First-principles data

monoclinic Au₅Ag₄In₃ [Cm], neutral Au antisite on the Ag site (AuAg) (next to 3 Ag, 6 Au and 3 In), 36-atom cell
functional: r2SCAN+SOC
remark: doubtful
DOS within ~0.4 eV of EF: 0.259 states/eV per atom

rhombohedral HfTa₂WC₄ [R3m], Zr replacing Ta (ZrTa) (site 3 of 4), 25% Zr
functional: r²SCAN
DOS within ~0.4 eV of EF: 0.286 states/eV per atom

orthorhombic ScCoSn₄ [Fmmm]
functional: GGA-PBEsol
DOS within ~0.4 eV of EF: 0.537 states/eV per atom

omega-phase Ti
functional: HSEsol
remark: doubtful: the average over energy may be far from the value at the Fermi level itself, and can even change the other way
DOS within ~0.4 eV of EF: 0.645 states/eV per atom

tetragonal Pd₄CuAl₃ [P4/mmm], neutral vacancy on the Pd sublattice (VPd) (8-fold site), 32-atom cell
functional: OFR2
DOS within ~0.4 eV of EF: 0.338 states/eV per atom

tetragonal SrCuO₂, Pt replacing Cu (PtCu), 1 in 8
functional: r²SCAN
DOS within ~0.4 eV of EF: 0.293 states/eV per atom

hexagonal WC [P6̄m2]
functional: optPBE-vdW
DOS within ~0.4 eV of EF: 0.164 states/eV per atom

orthorhombic V₁₁Pt [Immm]
functional: HSE
DOS within ~0.4 eV of EF: 0.829 states/eV per atom

orthorhombic Ag₃Cl₅F [Imm2]
functional: rev-vdW-DF2
DOS within ~0.4 eV of EF: 0.618 states/eV per atom

monoclinic Li₄Fe₃CoO₈ [C2/m], neutral Li antisite on the Fe site (LiFe) (site 2 of 2), 32-atom cell
functional: r2SCAN+rVV10
DOS within ~0.4 eV of EF: 0.261 states/eV per atom
spin polarization near EF: 80.09 %
net magnetic moment of the simulation cell (spin only): 23 μ_B
maximum site-projected spin moment: 3.780 μ_B

tetragonal Y₂FeCo₃Si₄ [P4̄m2], neutral vacancy on the Co sublattice (VCo) (site 3 of 3), 40-atom cell
functional: LDA
DOS within ~0.4 eV of EF: 0.620 states/eV per atom

orthorhombic Nb₅Si₃ [Fmmm], Ta replacing Nb (TaNb) (11-fold site), 1 in 20
functional: HSE
DOS within ~0.4 eV of EF: 0.325 states/eV per atom

tetragonal La₂ZnIn [P4/mmm], neutral vacancy on the In sublattice (VIn), 32-atom cell
functional: HSE
DOS within ~0.4 eV of EF: 0.705 states/eV per atom

Ir7Rh [Fm-3m], neutral Ir vacancy (next to 12 Ir), 32-atom cell
functional: LDA
DOS within ~0.4 eV of EF: 1.031 states/eV per atom

orthorhombic Mo₂RhCo₅ [Amm2]
functional: r²SCAN
remark: doubtful: the average over energy may be far from the value at the Fermi level itself, and can even change the other way
DOS within ~0.4 eV of EF: 0.710 states/eV per atom
spin polarization near EF: 0.99 %

TiAl3 [I4/mmm], Hg substituting for Al (site 1 of 5), 8.33% Hg
functional: WC
DOS within ~0.4 eV of EF: 0.443 states/eV per atom